When the (100) surface of CsSrBr3 (Pnma) (4.2 Å film) is calculated with DFT (PBEsol), the computed band gap is 3.81 eV.